First-principles data

We ran r2SCAN+rVV10 on Y₃Ge₄(001)/trigonal silicon nitride (10-10) (remark: this method failed a lab check: work of separation) and found that its work of separation is 2.24 J/m².
We ran r2SCAN+rVV10 with HSE06 band edges on bismuth scandate (010) on top of germanium(110) and found that its valence offset (film less substrate) is -3.07 eV and its conduction offset (film less substrate) is -0.156 eV.
We ran r2SCAN+rVV10 on cubic cadmium sulfide (110)/ScAlN₂(010) [wurtzite (10-10)] and found that its work of separation is 1.46 J/m², its shortest distance across is 2.16 Å and its interface dipole is 1.87 eV.
When mercuric iodide (001) on top of arsenic triselenide (010) is calculated with r2SCAN+rVV10 with HSE06 band edges, the valence offset (film less substrate) is -0.620 eV and the conduction offset (film less substrate) is -0.815 eV.
When P6/mmm TaB2(0001) on Pnma LaGaO3(110) is calculated with r2SCAN+rVV10 with HSE06 band edges (remark: this method failed a lab check: a barrier's change between two metals on one substrate), the electron barrier is 1.93 eV and the hole barrier is 3.58 eV.
When indium(101)/BaAg₂(011) is calculated with r2SCAN+rVV10, the work of separation is 1.29 J/m², the shortest distance across is 2.79 Å and the contact potential is 1.65 eV.
When copper(111) on a BaO₂H₂(001) substrate is calculated with r2SCAN+rVV10 with HSE06 band edges (remark: this method failed a lab check: a barrier's change between two metals on one substrate), the electron barrier is 3.11 eV and the hole barrier is 3.37 eV.
We ran r2SCAN+rVV10 with HSE06 band edges on magnesium(0001) on an AlGa₃N₄(010) [wurtzite (11-20)] substrate (remark: this method failed a lab check: a barrier's change between two metals on one substrate) and found that its electron barrier is 1.60 eV and its hole barrier is 2.13 eV.
We ran r2SCAN+rVV10 on R-3c Ga2O3(0001) on P-3m1 MgO2H2(0001) and found that its work of separation is 1.12 J/m², its shortest distance across is 1.72 Å and its interface dipole is 3.12 eV.
We ran r2SCAN+rVV10 with HSE06 band edges on Pm-3m HoMg(110) on Pnnm RuAs2(010) (remark: this method failed a lab check: a barrier's change between two metals on one substrate; 4f levels left out) and found that its electron barrier is 0.0682 eV and its hole barrier is 0.930 eV.
We ran r2SCAN+rVV10 with HSE06 band edges on trigonal lanthanum oxide (01-11) on top of samarium oxysulfide (0001), fit 2 (remark: 4f levels left out) and found that its valence offset (film less substrate) is -0.924 eV and its conduction offset (film less substrate) is 0.417 eV.
We ran DFT (r2SCAN) on Sc₅O₂ (space group C2/m) and found that its shear modulus is 39 GPa and its Young's modulus is 102 GPa.
We ran r2SCAN+rVV10 on cubic carbon(100)/sodium fluoride (100) and found that its work of separation is 0.246 J/m², its shortest distance across is 3.05 Å and its interface dipole is 0.244 eV.
When TiGa₃(001)/yttrium nitride (100) is calculated with r2SCAN+rVV10 (remark: this method failed a lab check: work of separation), the work of separation is 1.45 J/m².
When germanium monosulfide (001) on top of SrZrN₂(10-14) is calculated with r2SCAN+rVV10 with HSE06 band edges, the valence offset (film less substrate) is 0.212 eV and the conduction offset (film less substrate) is 0.753 eV.
We ran r2SCAN+rVV10 on MnIr(112)/strontium titanate (110) (remark: this method failed a lab check: work of separation) and found that its work of separation is 1.72 J/m².